Simulation summary

* GaSc2N3 (P-3m1): DFT (LDA) K0 229 GPa
* Ti2SnPb3O9 (Pmm2): DFT-PBE lattice constant a 3.866 Å, unit-cell edge length b 11.59 Å, lattice parameter c 4.892 Å, calculated density 7.424 g/cc, average nearest-neighbor distance ⟨dNN⟩ 2.025 Å, shortest Pb–neighbor distance in the first coordination shell 2.478 Å